Simulation summary

1. CsKAl₂Cl₈ (R-3, rhombohedral): r²SCAN+rVV10 normalized first moment of the occupied Cl 3p projected density of states about the VBM -1.08 eV
2. K₄Au₇Ge₂ (R-3m, rhombohedral): DFT (r2SCAN) EFG tensor eigenvalue V_zz for Ge 2.64 ×10²¹ V/m², EFG asymmetry parameter η at the Ge site 0.00, absolute value of eQV_zz/h at the germanium nucleus 12.5 MHz, position of the highest-frequency peak in the germanium NQR spectrum 2.08 MHz